[r2SCAN+rVV10] cesium thallium tantalum telluride (CsTl2TaTe4) (#121): formation energy = -0.6 eV per atom
[r2SCAN+rVV10] AuTe2I (#14): formation energy = 0.0 eV per atom
[r2SCAN+rVV10] NiInAsO6 (#149): formation energy = -1.5 eV per atom
[PBEsol] CsCl-type RuSi: formation energy = -0.7 eV per atom [experiment: RuSi (phase not stated): formation enthalpy = -67 kJ/mol (298 K)]
[PBE] NiO2 (P-3m1): formation energy = -0.7 eV per atom
[r2SCAN+rVV10] LiY2Ru intermetallic (#225): formation energy = -0.2 eV per atom
[r²SCAN] silver cobalt oxide (Ag2CoO2) (#164): formation energy = -0.8 eV per atom
[r²SCAN] barium hafnium cobalt silicide (BaHfCo4Si4) (#123): formation energy = -0.5 eV per atom